Calculated properties

Task: estimate the HSE result for KSiON (space group #29).
Answer: calculated minimum vertical gap between the valence and conduction bands 5.63 eV

Task: estimate the HSE result for Nb2LuKO7 (space group #119).
Answer: calculated minimum vertical gap between the valence and conduction bands 3.70 eV and mass density 5.74 g/cc

Q: What does HSE give for Bi2CaTe4 (space group #166)?
A: The calculated minimum vertical gap between the valence and conduction bands is 0.95 eV.

Task: estimate the HSE result for VK2AsO5 (space group #6).
Answer: calculated minimum vertical gap between the valence and conduction bands 2.72 eV

Q: What does HSE give for TaLaSr2O6 (space group #148)?
A: The calculated minimum vertical gap between the valence and conduction bands is 5.48 eV, the mass density is 6.46 g/cc and the energy relative to competing phases is 27 meV atom⁻¹.

Q: What does HSE give for LiMgH3 (space group R-3)?
A: The calculated minimum vertical gap between the valence and conduction bands is 5.23 eV.

Q: What does HSE give for ThTeCl2 (space group #62)?
A: The calculated minimum vertical gap between the valence and conduction bands is 2.33 eV.

Q: What does HSE give for MnRb2Br4 (space group #139)?
A: The calculated minimum vertical gap between the valence and conduction bands is 4.92 eV.

Q: What does r²SCAN+rVV10 give for SnPbO2 (space group #74)?
A: The calculated minimum vertical gap between the valence and conduction bands is 1.98 eV.

Task: estimate the HSE result for Cs2SiN2 (space group #12).
Answer: calculated minimum vertical gap between the valence and conduction bands 2.13 eV

Task: estimate the r²SCAN+rVV10 result for AlKS2 (space group #82).
Answer: calculated minimum vertical gap between the valence and conduction bands 3.25 eV

Q: What does HSE give for cubic calcium zirconate (space group #221)?
A: The calculated minimum vertical gap between the valence and conduction bands is 5.33 eV.

Q: What does r²SCANh give for Cu2NiF6 (space group P21/c)?
A: The calculated minimum vertical gap between the valence and conduction bands is 3.00 eV and the mass density is 4.96 g/cc.

Q: What does r²SCAN+rVV10 give for Fe2BaSe4 (space group #87)?
A: The calculated minimum vertical gap between the valence and conduction bands is 1.29 eV.

Q: What does HSE give for HfSe2S (space group #62)?
A: The calculated minimum vertical gap between the valence and conduction bands is 1.37 eV and the calculated band gap with SOC is 1.07 eV.

Task: estimate the HSE result for ZnLiNaO2 (space group #156).
Answer: calculated minimum vertical gap between the valence and conduction bands 3.45 eV

Q: What does HSE give for potassium fluoroformate (KCO2F) (space group #113)?
A: The calculated minimum vertical gap between the valence and conduction bands is 7.89 eV.

Q: What does HSE give for K2TlCl3 (space group Cmmm)?
A: The calculated minimum vertical gap between the valence and conduction bands is 4.98 eV.

Q: What does HSE give for CaLiAs (space group #62)?
A: The calculated minimum vertical gap between the valence and conduction bands is 1.83 eV, the mass density is 3.29 g/cc and the energy relative to competing phases is -81 meV atom⁻¹.

Q: What does HSE give for AgHgSBr (space group P212121)?
A: The calculated minimum vertical gap between the valence and conduction bands is 2.36 eV.

Task: estimate the HSE result for Pb2Li4O3Cl2 (space group #12).
Answer: calculated minimum vertical gap between the valence and conduction bands 3.62 eV, mass density 4.81 g/cc and energy relative to competing phases 62 meV atom⁻¹

Q: What does HSE give for YCa2F7 (space group #71)?
A: The calculated minimum vertical gap between the valence and conduction bands is 8.52 eV.

Task: estimate the HSE result for ThMgTl2S4 (space group #15).
Answer: calculated minimum vertical gap between the valence and conduction bands 2.67 eV

Task: estimate the HSE result for Mg2CaAsP (space group #156).
Answer: calculated minimum vertical gap between the valence and conduction bands 2.83 eV

Q: What does HSE give for VScSr2O6 (space group #225)?
A: The calculated minimum vertical gap between the valence and conduction bands is 2.75 eV.

Task: estimate the HSE result for SiHS (space group P21/c).
Answer: calculated minimum vertical gap between the valence and conduction bands 3.87 eV

Task: estimate the HSE result for Au3P3H4 (space group C2/c).
Answer: calculated minimum vertical gap between the valence and conduction bands 3.29 eV

Q: What does HSE give for Pb2TeBr2 (space group #164)?
A: The calculated minimum vertical gap between the valence and conduction bands is 2.24 eV.

Task: estimate the HSE result for CsLi2O3H3 (space group #11).
Answer: calculated minimum vertical gap between the valence and conduction bands 6.15 eV

Q: What does r²SCAN give for Ti2Mg3O7 (space group #2)?
A: The calculated minimum vertical gap between the valence and conduction bands is 3.66 eV.

Q: What does HSE give for ZrBaB2O6 (space group #5)?
A: The calculated minimum vertical gap between the valence and conduction bands is 4.64 eV.

Task: estimate the HSE result for Be2MgN2 (space group #164).
Answer: calculated minimum vertical gap between the valence and conduction bands 6.55 eV